Calculated properties

Q: What does HISS give for Ag2Si2Yb(100) [I4/mmm, #139] (slab thickness = 6.2 Å) (remark: doubtful: it includes the strain energy of another functional's geometry)?
A: The surface energy is 1.2 J/m2.

Q: What does DFT-PBEsol give for the (001) surface of PdSbF6 [Fm-3m] (4.2 Å film)?
A: The surface energy is 0.1 J/m2.

Task: estimate the DFT (LDA) result for CaCu4Mg2(100) [I4/mmm, #139] (slab thickness = 6.6 Å) (remark: doubtful: it includes the strain energy of another functional's geometry).
Answer: surface energy 1.3 J/m2

Task: estimate the DFT-r2SCAN result for AuCaInMg(010) [Cmc2_1, #36] (slab thickness = 15.6 Å).
Answer: surface energy 0.8 J/m2

Q: What does MS0 give for CGe3Sn2(100) [Imm2, #44] (slab thickness = 9.7 Å) (remark: doubtful: it includes the strain energy of another functional's geometry)?
A: The surface energy is 0.6 J/m2.

Q: What does r2SCAN+SOC give for the (100) surface of Rh3In [Pmmn] (6.8 Å film) (remark: doubtful: it includes the strain energy of another functional's geometry)?
A: The surface energy is 1.5 J/m2.

Task: estimate the DFT-PBEsol result for Cs2H6NaSc(110) [Fm-3m, #225] (slab thickness = 12.5 Å).
Answer: surface energy 0.3 J/m2

Task: estimate the HISS result for the (11-20) surface of Pt3Ag [R-3m] (4.1 Å film) (remark: doubtful: it includes the strain energy of another functional's geometry).
Answer: surface energy 1.9 J/m2

Q: What does HSE12s give for IrTa(001) [Pmma, #51] (slab thickness = 4.8 Å) (remark: doubtful: it includes the strain energy of another functional's geometry)?
A: The surface energy is 2.3 J/m2.

Task: estimate the EAM (force field) result for Ta5W(010) [Cmmm, #65] (slab thickness = 13.9 Å).
Answer: surface energy 2.0 J/m2

Task: estimate the r2SCAN+SOC result for CuGaPt2(100) [I4/mmm, #139] (slab thickness = 9.9 Å).
Answer: surface energy 1.8 J/m2

Q: What does DFT-PBEsol give for AlCs6Sb3(010) [P2_1/m, #11] (slab thickness = 6.4 Å)?
A: The surface energy is 0.2 J/m2.